{"formula": "Ca2MnO4", "sg": "Cmce", "xc": "r²SCAN+rVV10", "density [g/cc]": 4.16, "energy relative to the most stable decomposition products [meV/atom]": -13, "E_coh per atom [eV per atom]": 5.63, "experiment": "Ca2MnO4 (K2NiF4 type, I4/mmm): density 4.067 g/cm³ (powder, 298 K, from measured lattice constants, X-ray density)"}
{"formula": "ordered BeTe0.6Se0.4", "sg": "#5", "xc": "r²SCAN+rVV10", "density [g/cc]": 4.83, "energy relative to the most stable decomposition products [meV/atom]": 27, "E_coh per atom [eV per atom]": 3.86}
{"formula": "La3TeS2", "sg": "#164", "xc": "r2SCAN", "density [g/cc]": 5.96, "energy relative to the most stable decomposition products [meV/atom]": 18, "E_coh per atom [eV per atom]": 5.55, "total density of states (TDOS) at E_F [per eV per atom]": 0.55}
{"formula": "KIn5Se8", "sg": "#12", "xc": "r²SCAN+rVV10", "density [g/cc]": 5.46, "energy relative to the most stable decomposition products [meV/atom]": -7, "E_coh per atom [eV per atom]": 3.36}
{"formula": "Li9AgCd2", "sg": "P-3m1", "xc": "r²SCAN+rVV10", "density [g/cc]": 3.11, "energy relative to the most stable decomposition products [meV/atom]": 5, "E_coh per atom [eV per atom]": 1.83, "total density of states (TDOS) at E_F [per eV per atom]": 0.40}
{"formula": "Cs7SrPd4I24", "sg": "#42", "xc": "HSEsol", "density [g/cc]": 5.23, "energy relative to the most stable decomposition products [meV/atom]": 34}
{"formula": "γ-tantalum oxide nitride", "xc": "r2SCAN", "density [g/cc]": 8.68, "energy relative to the most stable decomposition products [meV/atom]": 42, "E_coh per atom [eV per atom]": 7.33}
{"formula": "Li2Nb4O11", "sg": "C2/c", "xc": "r2SCAN", "density [g/cc]": 4.54, "energy relative to the most stable decomposition products [meV/atom]": 47, "E_coh per atom [eV per atom]": 6.33}
{"formula": "Ca3GeN3", "sg": "#148", "xc": "r²SCAN+rVV10", "density [g/cc]": 3.49, "energy relative to the most stable decomposition products [meV/atom]": 2, "E_coh per atom [eV per atom]": 4.63}
{"formula": "Hf4BN2", "sg": "Cmcm", "xc": "r2SCAN", "density [g/cc]": 13.14, "energy relative to the most stable decomposition products [meV/atom]": 57, "E_coh per atom [eV per atom]": 7.22, "total density of states (TDOS) at E_F [per eV per atom]": 0.28}
{"formula": "V3SeCl7", "sg": "#186", "xc": "r2SCAN", "density [g/cc]": 3.11, "energy relative to the most stable decomposition products [meV/atom]": 21, "E_coh per atom [eV per atom]": 3.85}
{"formula": "YZrSb", "sg": "I4/mmm", "xc": "r2SCAN", "density [g/cc]": 6.58, "energy relative to the most stable decomposition products [meV/atom]": 15, "E_coh per atom [eV per atom]": 5.05, "total density of states (TDOS) at E_F [per eV per atom]": 0.94}
{"formula": "K2Cu2SnTe4", "sg": "#42", "xc": "r²SCAN+rVV10", "density [g/cc]": 5.33, "energy relative to the most stable decomposition products [meV/atom]": 21, "E_coh per atom [eV per atom]": 3.18}
{"formula": "La2Rh2In", "sg": "#15", "xc": "r2SCAN", "density [g/cc]": 8.42, "energy relative to the most stable decomposition products [meV/atom]": 26, "E_coh per atom [eV per atom]": 5.02, "total density of states (TDOS) at E_F [per eV per atom]": 0.63}
{"formula": "SmCoGa5", "sg": "#123", "xc": "r2SCAN", "density [g/cc]": 7.62, "energy relative to the most stable decomposition products [meV/atom]": 8, "total density of states (TDOS) at E_F [per eV per atom]": 0.26}
{"formula": "ordered ZnTe0.8Se0.2", "sg": "#156", "xc": "r2SCAN", "density [g/cc]": 5.55, "energy relative to the most stable decomposition products [meV/atom]": 23, "E_coh per atom [eV per atom]": 2.50}